DFT results

According to PBE, an As_Sn center in Nb4Co4Sn3Pb in P-43m (1 out of 6) (remark: doubtful: it includes the strain energy of another functional's geometry) has an energy of substitution of -0.19 eV.
According to PBE, a Sb_Sn center in SnGe6C in P3m1 (1 out of 4) (remark: doubtful: it includes the strain energy of another functional's geometry) has an energy of substitution of 0.90 eV.
According to PET-OMat-S (machine-learned potential), As substituting for Cd in Pt3Cd in Pm-3m (1 in 8) has an energy of substitution of 0.40 eV.
According to PBEsol, Se substituting for B in BC2N in Pmm2 (1 in 8) has an energy of substitution of 12.61 eV.